DFT results

Within r²SCAN + spin-orbit coupling, hole carriers in ordered Hf0.5Ti0.5S2 in C2/m, no. 12 (remark: The undoped crystal's own electrons and holes change the coefficient by 10 μV/K or more up to 10¹⁸ per cm³ at 600 K and up to 10¹⁹ at 900 K, and the second set's often at heavier doping and lower temperature too. Those values hang on the gap, and on giving electrons and holes the same relaxation time. r2SCAN usually makes a gap too narrow. HSE06 gives these bands a gap of 1.09 eV) is found to have a Seebeck coefficient at 300 K (doping 1e+18 per cm³) of 584 μV/K, a Seebeck coefficient at 300 K (doping 1e+19 per cm³) of 386 μV/K, a Seebeck coefficient at 300 K (doping 1e+20 per cm³) of 190 μV/K and a Seebeck coefficient at 300 K (doping 1e+21 per cm³) of 53 μV/K.
Within HSE06 + spin-orbit coupling, hole carriers in Ba3 In2 P4 in C2/c, no. 15 is found to have a Seebeck coefficient at 300 K (doping 1e+18 per cm³) of 426 μV/K, a Seebeck coefficient at 300 K (doping 1e+19 per cm³) of 235 μV/K, a Seebeck coefficient at 300 K (doping 1e+20 per cm³) of 89 μV/K and a Seebeck coefficient at 300 K (doping 1e+21 per cm³) of 35 μV/K.
Hole carriers in kotoite (Mg3(BO3)2) was studied in r²SCAN + spin-orbit coupling, where its Seebeck coefficient at 300 K (doping 1e+18 per cm³) equals 768 μV/K, its Seebeck coefficient at 300 K (doping 1e+19 per cm³) equals 570 μV/K, its Seebeck coefficient at 300 K (doping 1e+20 per cm³) equals 373 μV/K and its Seebeck coefficient at 300 K (doping 1e+21 per cm³) equals 191 μV/K.
N-type conduction in N2 S1 Se2 Y4 in C2/m, no. 12 was studied in r²SCAN + spin-orbit coupling, where its Seebeck coefficient at 300 K (doping 1e+18 per cm³) equals -588 μV/K, its Seebeck coefficient at 300 K (doping 1e+19 per cm³) equals -390 μV/K, its Seebeck coefficient at 300 K (doping 1e+20 per cm³) equals -196 μV/K and its Seebeck coefficient at 300 K (doping 1e+21 per cm³) equals -32 μV/K.